Crystal & System & Functional & Remark & Migration barrier over 10 Å from the lowest-energy site [eV] \\
\hline
additional antimony atom in the amorphous InGaZnO$_4$ matrix & net charge +5, mean of the cells & PBEsol on r²SCAN geometries & not checked against measurements; a learned potential made the glass; a saddle is unconfirmed; a lower path may be missing & 5.01 \\
additional zinc atom in the amorphous AlN matrix & net charge 0, mean of the cells & r²SCAN+rVV10 on r²SCAN geometries & not checked against measurements; a learned potential made the glass; a lower path may be missing; charge or spin leaves the guest in some cells & 3.05 \\